Computed values

LDA gives SnGeSi2O8 [P3, #143] (remark: doubtful: it includes the strain energy of another functional's geometry) an energy of mixing from GeSiO4 and SnSiO4 in the P321 structure of -4.282 meV/atom.